compound & case & functional & remark & Gibbs free energy of the reactant complex relative to the separated reactants at 25 °C [kJ/mol] & ΔG of TS1 for Ge-O bond formation at 25 °C with respect to the separate reactants [kJ/mol] & relative Gibbs energy of the intermediate adduct (25 °C, separated reactants taken as zero) [kJ/mol] & Gibbs energy of the second transition state relative to the separated reactants (Sn-O forms, Ge-Sn breaks, O-O breaks and 2 H transfers, 25 °C) [kJ/mol] & Gibbs free energy of the product complex relative to the separated reactants at 25 °C [kJ/mol] \\
\hline
Ge–Sn oxidation reaction between HO$_{2}$⁻ and the Ge(OH)$_{3}$–SnH$_{3}$ molecular cluster model of GeSn in aqueous solution & explicit solvation by 3 extra waters, 1 molar etchant, oxidation in more than one elementary step & ωB97M-V/C-PCM//B3LYP-D4 & this method missed its lab check & -3.9 & 7.4 & -12.2 & 40.7 & -355.6 \\